First-principles data

| compound | symmetry | system | method | remark | result | expt. |
|---|---|---|---|---|---|---|
| SnTi$_{2}$ZrS$_{8}$ | P3m1 | selenium-on-sulfur substitution (site 2 of 8), site fraction 1/24 | LC-ωPBE | - | theoretical largest gap near E$_{F}$ 5.522 eV; theoretical E$_{gap}$ (HOMO-LUMO) 5.522 eV | - |
| Al7P6As | Imm2 | neutral Al vacancy (site 2 of 4), 28-atom cell | DSH | doubtful: the moment doesn't fit the electron count, so bands are partly filled on this k-mesh | theoretical largest gap near E$_{F}$ 0.933 eV; theoretical E$_{gap}$ (HOMO-LUMO) 0.000 eV; total magnetic moment per cell 1.499 μ_B; max. atomic spin moment m$_{s}$ 0.236 μ_B | - |
| Al$_{2}$InBP$_{4}$ | C2 | - | mTASK | - | theoretical largest gap near E$_{F}$ 1.429 eV; theoretical E$_{gap}$ (HOMO-LUMO) 1.429 eV | - |
| Cd4S3Se | Pm | neutral Cd vacancy (site 2 of 4), 32-atom cell | HSE06 | - | theoretical largest gap near E$_{F}$ 2.056 eV; theoretical E$_{gap}$ (HOMO-LUMO) 0.000 eV | - |
| K2NaInAs2 | C2/c | - | r²SCAN+D3(BJ) | - | theoretical largest gap near E$_{F}$ 1.134 eV; theoretical E$_{gap}$ (HOMO-LUMO) 1.134 eV | - |
| scheelite-type rubidium perrhenate | - | - | GW (G₀W₀@r²SCAN) | - | theoretical largest gap near E$_{F}$ 7.472 eV; theoretical E$_{gap}$ (HOMO-LUMO) 7.472 eV | - |
| HgCd$_{2}$S$_{2}$Te | I-4m2 | indium-on-cadmium substitution, site fraction 1/10 | HSE06 | - | theoretical largest gap near E$_{F}$ 0.818 eV; theoretical E$_{gap}$ (HOMO-LUMO) 0.000 eV | - |
| GaCd$_{2}$LiSe$_{4}$ | I-4 | sodium-on-lithium substitution, site fraction 1/4 | HISS | - | theoretical largest gap near E$_{F}$ 2.574 eV; theoretical E$_{gap}$ (HOMO-LUMO) 2.574 eV | - |
| wurtzite ZnO | P63mc | Rh substituting for Zn, 1 in 18 | HSE06 | - | theoretical largest gap near E$_{F}$ 1.843 eV; theoretical E$_{gap}$ (HOMO-LUMO) 1.843 eV; total magnetic moment per cell 3 μ_B; max. atomic spin moment m$_{s}$ 2.260 μ_B | undoped ZnO (P63mc): band gap = 3.44 eV |
| LiAuC2 | P-6m2 | Ag substituting for Au, 1 in 12 | PBEsol | - | theoretical largest gap near E$_{F}$ 1.112 eV; theoretical E$_{gap}$ (HOMO-LUMO) 1.112 eV | - |
| VPt3S2Se6 | - | sheet | HSE06 | - | theoretical largest gap near E$_{F}$ 1.074 eV; theoretical E$_{gap}$ (HOMO-LUMO) 1.074 eV; max. atomic spin moment m$_{s}$ 1.284 μ_B | - |
| MnSr$_{2}$AsO$_{6}$ | I4/m | - | HSE06 | - | theoretical largest gap near E$_{F}$ 1.750 eV; theoretical E$_{gap}$ (HOMO-LUMO) 1.750 eV; max. atomic spin moment m$_{s}$ 3.448 μ_B | - |
| HfCu$_{2}$SSe$_{2}$ | P-1 | neutral sulfur-on-selenium antisite defect (6-fold site), cell size N$_{atoms}$ = 24 | HSE06 | - | theoretical largest gap near E$_{F}$ 1.514 eV; theoretical E$_{gap}$ (HOMO-LUMO) 1.514 eV | - |
| Sr4SSe3 | P2/c | Cl substituting for Se (site 3 of 3), 1 in 12 | HSE06 | - | theoretical largest gap near E$_{F}$ 3.091 eV; theoretical E$_{gap}$ (HOMO-LUMO) 0.000 eV | - |
| ZnAl2SnN4 | Pm | Bi substituting for Sn, 1 in 4 | HSE06 | doubtful | theoretical largest gap near E$_{F}$ 0.787 eV | - |
| InZn$_{3}$AgS$_{5}$ | P1 | - | r²SCAN+D3(BJ)-ATM | - | theoretical largest gap near E$_{F}$ 1.775 eV; theoretical E$_{gap}$ (HOMO-LUMO) 1.775 eV | - |